Calculated properties

trigonal Sc₆C₂S [P3̄1m, no. 162]; r²SCAN; optical reflectivity R at 450 nm: 30 %; optical reflectivity R at 550 nm: 30 %; optical reflectivity R at 633 nm: 33 %; optical reflectivity R at 650 nm: 35 %
cubic LiCr₅Te₈ [F4̄3m, no. 216]; r²SCAN+rVV10; ħω_p: 1.28 eV; Fermi velocity vF (rms): 3.07 ×10⁵ m/s; λ × ρ0: 111 ×10⁻¹⁶ Ω m²; transport spin polarization Pt: 100 %
rhombohedral MnIr₂Al₄ [R3̄m, no. 166]; r²SCAN; theoretical band gap Eg: 0.00 eV
orthorhombic NaGdTi₂O₆ [Pmn2₁, no. 31]; r²SCAN; magnetic moment at the Gd site: 6.87 Bohr magnetons
hcp Sc; r²SCAN; formation energy per atom: 0.00 eV atom⁻¹
monoclinic Ba₃CuSb₂O₉ [C2/m, no. 12]; r²SCAN; E_hull: 7 meV/atom; crystal binding energy relative to isolated atoms: 4.88 eV atom⁻¹; density: 6.99 g cm⁻³; ΔEf with SOC: -2.163 eV atom⁻¹
Li4Pt [I4/m]; r²SCAN; electron occupation of the 5d subshell per platinum atom: 9.5; normalized first moment of the occupied Pt 5d projected density of states about EF: -2.65 eV
monoclinic YbSnBr₄ [P2/m, no. 10]; HSE; theoretical band gap Eg: 2.20 eV